an O vacancy near the interface of SiO2 on relaxed Si0.25Ge0.75(001) (0.1 Å into the Si0.25Ge0.75 from interface 1, total charge 0, reaction: Si-Si + H2 → Si-H + H-Si) was studied in RPBE (remark: one path at one site in one model; the reactants have a lower arrangement; not checked against measurements), where its energy of the initial state relative to the neutral site alone and H2 in the gas equals 0.96 eV.
Within DFT-HSE06, a regular As-As bond near the interface of Al2O3 on As-terminated GaAs(001) (1.0 Å into the GaAs from interface 1, the upper As-terminated (001) face of GaAs against Al2O3, total charge 0, reaction: As-As + H2 → As-H + H-As) (remark: one path at one site in one model; not checked against measurements) is found to have an energy of the initial state relative to the neutral site alone and H2 in the gas of 0.14 eV, an energy of the transition state relative to the neutral site alone and H2 in the gas of 1.63 eV and an energy of the final state relative to the neutral site alone and H2 in the gas of 0.62 eV.
Within r2SCAN+rVV10, an O vacancy near the interface between monoclinic HfO2(001) and amorphous SiO2, HfO2 on top (1.5 Å into the monoclinic HfO2 from interface 1, total charge 0, reaction: the O vacancy + H2 → 2 H on its cations) (remark: one path at one site in one model; the H2 is bound to the site; the start was held apart, and is no minimum; not checked against measurements) is found to have an energy of the initial state relative to the neutral site alone and H2 in the gas of -0.27 eV.
Within DFT-HSE06, host Hf-O bond close to the interface of an amorphous HfO2 film on amorphous InGaZnO4 (2.4 Å into the amorphous HfO2 from interface 1, total charge 0, reaction: among the atoms of Hf-O + H2, a step that breaks O-H, Hf-H, Hf-O, Hf-H, Hf-O, Hf-O, Hf-O and Hf-O and forms Zn-O, O-Hf, O-H, Hf-O, Hf-O, Hf-O and O-H) (remark: one path at one site in one model; an end point may not be fully relaxed; not checked against measurements) is found to have an energy of the initial state relative to the neutral site alone and H2 in the gas of 1.25 eV.
an O vacancy in the interfacial region of orthorhombic Hf0.5Zr0.5O2(100) on amorphous SiO2 (1.8 Å into the amorphous SiO2 from interface 1, total charge 0, reaction: Si-Si + H2 → Si-H + H-Si) was studied in RPBE (remark: one path at one site in one model; not checked against measurements), where its energy of the initial state relative to the neutral site alone and H2 in the gas equals 0.51 eV and its energy of the transition state relative to the neutral site alone and H2 in the gas equals 2.96 eV.
Within DFT-r2SCAN, an O vacancy near the interface of La-doped HfO2/SiO2 on Si(001) (0.2 Å into the amorphous HfO2 from interface 2, the first interface of SiO2 with HfO2, total charge 0, reaction: the O vacancy + H2 → 2 H on its cations) (remark: one path at one site in one model; the bonds that change differ from those named; not checked against measurements) is found to have an energy of the initial state relative to the neutral site alone and H2 in the gas of 0.51 eV, an energy of the transition state relative to the neutral site alone and H2 in the gas of 0.77 eV and an energy of the final state relative to the neutral site alone and H2 in the gas of 0.13 eV.
Within DFT-HSE06, an O vacancy near the interface of amorphous SiO2 on amorphous InGaZnO4 (model 2) (6.6 Å into the amorphous InGaZnO4 from interface 1, total charge 0, reaction: the O vacancy + H2 → 2 H on its cations) (remark: one path at one site in one model; not checked against measurements) is found to have an energy of the initial state relative to the neutral site alone and H2 in the gas of 0.57 eV, an energy of the transition state relative to the neutral site alone and H2 in the gas of 1.82 eV and an energy of the final state relative to the neutral site alone and H2 in the gas of -0.12 eV.
an O vacancy near the interface of amorphous Al2O3 on β-Ga2O3(-201) (1.1 Å into the β-Ga2O3 from interface 1, total charge 0, reaction: the O vacancy + H2 → 2 H on its cations) was studied in DFT-HSE06 (remark: one path at one site in one model; not checked against measurements), where its energy of the initial state relative to the neutral site alone and H2 in the gas equals 2.46 eV, its energy of the transition state relative to the neutral site alone and H2 in the gas equals 2.71 eV and its energy of the final state relative to the neutral site alone and H2 in the gas equals 1.47 eV.
Within DFT-HSE06, host Hf-O bond close to the interface of an amorphous HfO2 film on amorphous In3GaZn2O8 (0.8 Å into the amorphous HfO2 from interface 1, total charge 0, reaction: Hf-O + H2 → Hf-H + H-O) (remark: one path at one site in one model; not checked against measurements) is found to have an energy of the initial state relative to the neutral site alone and H2 in the gas of 1.08 eV, an energy of the transition state relative to the neutral site alone and H2 in the gas of 1.60 eV and an energy of the final state relative to the neutral site alone and H2 in the gas of 1.12 eV.
Within r2SCAN+rVV10, an O vacancy near the interface of amorphous Al2O3 on amorphous SiO2 (6.1 Å into the amorphous SiO2 from interface 1, total charge 0, reaction: among the atoms of Si-Si + H2, a step that breaks H-H and forms Si-H and Si-H) (remark: one path at one site in one model; may include a change elsewhere in the stack; not checked against measurements) is found to have an energy of the initial state relative to the neutral site alone and H2 in the gas of -0.13 eV and an energy of the final state relative to the neutral site alone and H2 in the gas of -3.04 eV.
O vacancy near the amorphous Al2O3/amorphous InGa3Zn2O8 interface (1.2 Å into the amorphous Al2O3 from interface 1, total charge 0, reaction: the O vacancy + H2 → 2 H on its cations) was studied in HISS (remark: one path at one site in one model; not checked against measurements), where its energy of the initial state relative to the neutral site alone and H2 in the gas equals 0.73 eV and its energy of the transition state relative to the neutral site alone and H2 in the gas equals 1.26 eV.
Within RPBE, host Ga-O bond close to the interface of an amorphous Al2O3 film on amorphous InGaZnO4 (1.1 Å into the amorphous InGaZnO4 from interface 2, total charge 0, reaction: Ga-O + H2 → Ga-H + H-O) (remark: one path at one site in one model; may include a change elsewhere in the stack; the bonds that change differ from those named; not checked against measurements) is found to have an energy of the initial state relative to the neutral site alone and H2 in the gas of 1.75 eV, an energy of the transition state relative to the neutral site alone and H2 in the gas of 2.43 eV and an energy of the final state relative to the neutral site alone and H2 in the gas of 2.41 eV.